Calculated properties

Q: What does r2SCAN give for Si3Ge (P-4m2) doped with indium to 1.9×10²⁰ cm⁻³ (0.521% of the silicon sites) (ordered alloy host, neutral dopants in a periodic supercell, site with 2 Si and 2 Ge neighbors, lattice fixed at undoped r2SCAN values, C2v site, without spin-orbit coupling) (remark: the same calculation in HSE06 missed its lab check; another form is close in energy, and other methods may prefer it)?
A: The calculated change in the band gap on doping (between the host-like band edges) is -0.059 eV.

Q: What does TASK on r2SCAN geometries give for sulfur-doped BP (F-43m) with a dopant concentration of 6.7×10²⁰ atoms/cm³ (1.56% of the phosphorus replaced) (periodic charge-neutral doping, pristine r2SCAN lattice constants, SOC not included) (remark: the same calculation in HSE06 missed its lab check)?
A: The calculated change in the band gap on doping (between the host-like band edges) is -0.019 eV.

Q: What does HSE06 on r2SCAN+rVV10 geometries give for 2H-phase MoTe2 (P63/mmc) with 4.17% Os-for-Mo substitution (dopant concentration 5.4×10²⁰ cm⁻³) (bulk, neutral dopants in a periodic supercell, pristine r2SCAN+rVV10 lattice constants, C2v site symmetry, SOC neglected) (remark: not checked against measurements; other states lie between the host-like edges)?
A: The calculated change in the band gap on doping (between the host-like band edges) is 0.068 eV and the calculated gap between the doped cell's filled and empty bands (at the sampled k-points) is 0.817 eV.

Task: estimate the HSE06 on r2SCAN geometries result for InGaZnO4 (R3m) with Sc on 11.1% of the In sites (1.4×10²¹ cm⁻³) (crystal with Ga and Zn in separate layers, periodic array of neutral dopants, at the undoped r2SCAN lattice, no spin-orbit coupling) (remark: this method missed its lab check).
Answer: calculated change in the band gap on doping (between the host-like band edges) 0.124 eV

Task: estimate the LAK on r2SCAN+rVV10 geometries result for 2H-phase WS2 (P63/mmc) with 2.08% I-for-S substitution (dopant concentration 7.7×10²⁰ cm⁻³) (neutral dopants periodically arranged in the layered bulk, cell fixed to the undoped r2SCAN+rVV10 one, spin-orbit interaction omitted) (remark: not checked against measurements; its carriers are neither clearly free nor bound).
Answer: calculated change in the band gap on doping (between the host-like band edges) -0.078 eV

Task: estimate the r2SCAN result for carbon-doped AlSb (F-43m) with a dopant concentration of 2.7×10²⁰ atoms/cm³ (1.56% of the antimony replaced) (neutral dopants in a periodic supercell, lattice constants fixed at the undoped r2SCAN+rVV10 values, without SOC) (remark: the same calculation in HSE06 missed its lab check).
Answer: calculated change in the band gap on doping (between the host-like band edges) -0.037 eV

Task: estimate the HSE06 on r2SCAN geometries result for bulk AlAs (F-43m) in which Zn substitutes for 6.25% of the Al (N_Zn = 1.4×10²¹ cm⁻³) (periodic charge-neutral doping, pristine r2SCAN lattice constants, SOC not included) (remark: this method missed its lab check).
Answer: calculated change in the band gap on doping (between the host-like band edges) -0.066 eV

Task: estimate the r2SCAN result for indium-doped GaSb (F-43m) with a dopant concentration of 5.5×10²⁰ atoms/cm³ (3.12% of the gallium replaced) (neutral dopants in a periodic supercell, lattice constants fixed at the undoped r2SCAN+rVV10 values, without SOC) (remark: the same calculation in HSE06 missed its lab check).
Answer: calculated change in the band gap on doping (between the host-like band edges) 0.017 eV